Simulation summary

At the level of a mean-field microkinetic model on rev-vdW-DF2 (worse than guessing on published processes), Cu-on-Cu(111) thermal ALD, [Cu(Me-amd)]2 pulse then CH$_3$CH$_2$OH pulse (doses: 10 Pa for 2 s then 100 Pa for 10 s, with 5 s purges, Me-amd: N,N'-dimethylacetamidinate) (remark: this model missed its lab check; the precursor already loosens a ligand as it lands; the model has no sink for the precursor's carbon, so any that stays limits growth; unlimited, CVD-like growth from an endless supply of gas; not yet steady) shows a net growth per cycle (GPC) of Cu at 200 °C of 140 atoms/nm².